Within HSE06, V_{Ti} in rutile (TiO₂) (charge -3, spin 1/2, about C1 symmetry, nucleus: O with 3 Ti at 1.94 to 2.00 Å, 2.45 Å from the atom with the most spin) (remark: this charge is never the stable one) is found to have a p contribution to the site's PAW-sphere spin magnetisation of 0.094 electrons. Within HSE06, a nearest-neighbor O_{N}–Fᵢ pair in hexagonal GaN (charge +1, spin 1/2, about C1 symmetry, nucleus: N with 4 Ga at 1.93 to 1.96 Å, 2.77 Å from the atom with the most spin) (remark: this charge is never the stable one) is found to have a p contribution to the site's PAW-sphere spin magnetisation of 0.052 electrons. Within HSE06, Ni_{Hf} in m-HfO₂ (charge +1, spin 1/2, about C1 symmetry, nucleus: O with 3 Hf at 2.04 to 2.17 Å, 2.79 Å from the atom with the most spin) (remark: a lower, rearranged state exists; the ground state is unsure) is found to have a p contribution to the site's PAW-sphere spin magnetisation of 0.029 electrons. V_{Al} in alpha-Al₂O₃ (charge 0, spin 3/2, about C3 symmetry, nucleus: O with 3 Al at 1.76 to 1.86 Å, 2.81 Å from the atom with the most spin, mean of 3 alike) was studied in HSE06 (remark: the ground state is unsure), where its p contribution to the site's PAW-sphere spin magnetisation equals 0.026 electrons. Ge_{Si} in beta-Si₃N₄ (charge -1, spin 1/2, about Cs symmetry, nucleus: N with 2 Si at 1.65 to 1.69 Å and 1 Ge at 1.92 Å, 1.92 Å from the atom with the most spin, mean of 2 alike) was studied in HSE06 (remark: this charge is never the stable one), where its p contribution to the site's PAW-sphere spin magnetisation equals 0.092 electrons. Pt on Ga's site in InGaZnO4 (space group P2/m) (Ga and Zn ordered in rows, charge 0, spin 1/2, about Cs symmetry, nucleus: O with 2 Zn at 1.97 Å, 1 Ga at 2.02 Å and 1 Pt at 2.18 Å, 2.18 Å from the atom with the most spin) was studied in HSE06, where its p contribution to the site's PAW-sphere spin magnetisation equals 0.199 electrons. Within HSE06, V_{Zr} in monoclinic ZrO₂ (space group P2₁/c) (charge -1, spin 1/2, about C1 symmetry, nucleus: O with 2 Zr at 1.92 to 1.97 Å, 2.57 Å from the atom with the most spin) (remark: the state is in doubt) is found to have a p contribution to the site's PAW-sphere spin magnetisation of 0.015 electrons. Ir_{Si} in low quartz (SiO₂) (charge 0, spin 3/2, about C1 symmetry, nucleus: O with 2 Si at 1.61 Å, 3.57 Å from the atom with the most spin) was studied in HSE06, where its p contribution to the site's PAW-sphere spin magnetisation equals 0.004 electrons. A nearest-neighbor Nᵢ–Oᵢ pair in 4H-SiC (space group P6₃mc) (4H polytype, charge +2, spin 1/2, about Cs symmetry, nucleus: N with 2 C at 1.39 to 1.43 Å and 1 Si at 1.68 Å, part of the defect and with the most spin) was studied in HSE06, where its p contribution to the site's PAW-sphere spin magnetisation equals 0.260 electrons. Within HSE06, F on O's site next to a vacancy of N in Si2N2O (space group Cmc21) (charge +1, spin 1/2, about C1 symmetry, nucleus: N with 3 Si at 1.70 to 1.71 Å, 1.7 Å from the atom with the most spin) (remark: this charge is never the stable one) is found to have a p contribution to the site's PAW-sphere spin magnetisation of 0.025 electrons. Cu_{Hf} in HfZrO₄ (space group Pc) (polar orthorhombic phase, Hf and Zr in alternate (001) planes, charge 0, spin 3/2, about C1 symmetry, nucleus: O with 1 Cu at 2.03 Å, 1 Hf at 2.36 Å and 1 Zr at 2.37 Å, 2.03 Å from the atom with the most spin) was studied in HSE06 (remark: a lower, rearranged state exists), where its p contribution to the site's PAW-sphere spin magnetisation equals 0.778 electrons. Fe on Ga's site next to interstitial H in beta-Ga2O3 (space group C2/m) (charge +1, spin 5/2, on the Ga site with 6 O at a mean 2.00 Å, about Cs symmetry, nucleus: O with 3 Ga at 1.86 to 2.08 Å and 1 Fe at 2.13 Å, 2.13 Å from the atom with the most spin, mean of 2 alike) was studied in HSE06, where its p contribution to the site's PAW-sphere spin magnetisation equals 0.055 electrons. Within HSE06, a nearest-neighbor V_{O}–Hᵢ pair in α-quartz GeO₂ (space group P3₁21) (charge 0, spin 1/2, about C1 symmetry, nucleus: O with 2 Ge at 1.74 to 1.79 Å, 4.25 Å from the atom with the most spin) (remark: this charge is never the stable one) is found to have a p contribution to the site's PAW-sphere spin magnetisation of 0.052 electrons. Within HSE06, Al on N's site in wurtzite AlN (space group P63mc) (charge 0, spin 1, about C3v symmetry, nucleus: N with 4 Al at 1.86 to 1.92 Å, 3.4 Å from the atom with the most spin, mean of 3 alike) is found to have a p contribution to the site's PAW-sphere spin magnetisation of 0.012 electrons. A nearest-neighbor Sn_{Zn}–V_{Zn} pair in wurtzite ZnO (space group P6₃mc) (charge +1, spin 1/2, about C1 symmetry, nucleus: O with 4 Zn at 1.96 to 1.99 Å, 3.0 Å from the atom with the most spin) was studied in HSE06, where its p contribution to the site's PAW-sphere spin magnetisation equals 0.031 electrons. Within HSE06, a nearest-neighbor N_{O}–V_{Mg} pair in B1 MgO (charge -2, spin 1/2, about C4v symmetry, nucleus: O with 5 Mg at 1.97 to 2.05 Å, 3.11 Å from the atom with the most spin, mean of 4 alike) is found to have a p contribution to the site's PAW-sphere spin magnetisation of 0.009 electrons.